Simulation summary

the gas-phase reaction Sr(EtCp)2 → Sr(EtCp) + EtCp
functional: a collision-limit estimate on ωB97M(2)//PBE0-D3(BJ)
remark: not checked against measurements
log10 k_∞ (s⁻¹), upper bound, 200 °C: -20.7
log10 k_∞ (s⁻¹), upper bound, 300 °C: -13.6
log10 k_∞ (s⁻¹), upper bound, 400 °C: -8.5

4H-carborundum [P63mc], V_{C}, C_k site, net magnetic moment 0 μB when the charge is 0 and 1 μB when it is -1
functional: HISS
remark: one charge is never the lowest (negative U); such values missed their lab check
full width at half maximum of the emission band at 0 K for hole capture at charge -1: 0.42 eV

rhodium aluminide [Pm-3m], off-center H_Rh
functional: DFT (r2SCAN)
point-defect relaxation volume from a 216-site supercell calculation: -2.0 Å3
shortest defect–Rh distance: 1.63 Å
displacement of the H defect atom from its site center: 1.35 Å
net atomic charge of the H defect atom from Bader analysis: -0.52 e

HfO2 (amorphous) between the (110) faces of two tungsten electrodes, O atom (bonded to 2 Hf at 2.03 to 2.16 Å and 2 W at 2.17 Å; 1.6 Å into the amorphous HfO2 from the electrode's outer plane) in a stack
functional: r²SCAN ΔSCF
remark: atoms' shifts narrowly missed their lab check; one small model of the interface; the stack has a lower, rebuilt form; the shift's zero is unsure by a few tenths of an eV
O 1s CLS vs. mean BE in a-HfO2 at 3–5.5 Å from the metal: 0.13 eV

gaseous bis(cyclopentadienyl)dihydridotungsten (WCp2H2), W atom (bonded to 2 H and 10 C), in the isolated-molecule limit
functional: r²SCAN ΔSCF on r²SCAN+rVV10 geometries
remark: its lab check passed, but lacked some of these elements; less sure for a transition metal in a compound
ΔE_B(W 4f7/2) relative to W bound to 6 F in WF6(g): -8.78 eV
initial-state W 4f7/2 chemical shift referenced to W bonded to 6 F atoms in the free WF6 molecule: -7.34 eV
final-state component ΔE_final of the W 4f7/2 shift from W bonded to 6 F in WF6 gas: -1.44 eV

one Cr atom on free-standing monolayer 1H-NbS2 with two S vacancies, one in each face and as close as they can be
functional: RPBE on rev-vdW-DF2 geometries
remark: the same calculation in r2SCAN+rVV10 missed its lab check
E_TS − E_free atom for penetration through the sheet: -0.74 eV
energy at the top of the pass-through path measured from the adatom state on the pristine monolayer: 2.53 eV

bare Cu(111) surface, C atom (in CO; bonded to O, and to 3 Cu of the surface) of reacted Fe(CO)5 (split into C4FeO4 (on Cu) and CO (on Cu)), surface coverage 1.14 nm⁻²
functional: PBEsol ΔSCF on r²SCAN+rVV10 geometries
remark: its lab check passed, but had no case like this; other products may be lower
C 1s binding energy (referenced to the Fermi level, calibrated to one measured line): 285.80 eV

elemental silicon, (Te_{Si}–V_{Si}) defect complex, charge -1, spin 1/2, about Cs symmetry, nucleus: Si with 4 Si at 2.36 to 2.41 Å, 2.41 Å from the atom with the most spin, mean of 2 alike
functional: hybrid DFT (HSE06)
net spin within the atom's Voronoi cell: 0.056 electrons
N_s↑ − N_s↓ in the atom's PAW sphere: 0.005 electrons
N_p↑ − N_p↓ in the atom's PAW sphere: 0.015 electrons
integrated d spin density inside the atomic PAW sphere: 0.003 electrons

formation of [SnF(OH)3(H2O)2] and H2O from [Sn(OH)4(H2O)2] and HF in aqueous solution
functional: DLPNO-CCSD(T)/CBS//B3LYP-D4 plus ωB97M-V/SMD solvation with no outer waters
remark: not checked against measurements, and ωB97M-V/SMD's mean absolute error on binding constants is 8.1 log units
log10 equilibrium constant (25 °C): 8.1

short-circuited W(110)/Hf0.5Zr0.5O2(001)/W(110) capacitor with a polar Pca2_1 film, 8 cation planes thick, ordered alloy, bcc W strained to fit the film, abrupt single-domain model, polarization counted from cubic fluorite, polarized from bottom to top, with one O moved from the film's outermost layer into the electrode at the top interface, one per 79 Å², neutral cell
functional: r²SCAN+rVV10
remark: not checked against measurements
electrons transferred from defect to bottom-electrode atoms (Bader): -0.03
Bader electron transfer from the defect to the top electrode atoms: -0.39
Bader charge of the moved O: -1.18 e
depth of the moved O past the electrode's first metal plane: 1.18 Å

gaseous BBr3, name: boron tribromide
functional: binary-encounter-Bethe (BEB) theory on Hartree-Fock orbitals with an ωB97M-V threshold
remark: not checked against measurements
maximum total ionisation cross section by electron impact: 12.9 Å²
electron energy at which the ionization cross section peaks: 64 eV

decomposition of adsorbed Ti(NH2)Cl4 to adsorbed TiCl4 and adsorbed NH2 on N/Ti-terminated TiN(100)
functional: rev-vdW-DF2
remark: this method missed its lab check
forward activation barrier from the adsorbed reactant: 1.10 eV

gaseous Ta(NtBu)(NEtMe)3, name: (tert-butylimido)tris(ethylmethylamido)tantalum (TBTEMT)
functional: ωB97M-V without VV10//ωB97X-D3(BJ)
net dipole moment: 1.54 D

copper-containing Σ = 3 (110) twist boundary in body-centred cubic Mo, 1.19 solutes per nm² of boundary
functional: DFT (r2SCAN)
remark: this method missed its lab check
impurity segregation energy at its preferred segregation site, relative to its preferred site in bulk molybdenum (negative if bound): -0.29 eV

tetragonal stannous oxide, F_{i}
functional: r²SCAN+rVV10 with HSE06 band edges
remark: a lower state may be missing; a charge may not be stable; a further charge may be stable; this method missed its lab check
maximum stable charge state: 1 e
minimum stable charge state: -1 e

ScF3(100) at its fivefold site, reaction ScCl2* + F* + HCl(g) → ScCl3* + HF(g) at a top Sc atom (originally bonded to 5 F), 1.62 nm² cell
functional: RPBE//r²SCAN+rVV10
remark: not checked against measurements; a state may be metastable
reaction energy of the ligand's uptake: 0.83 eV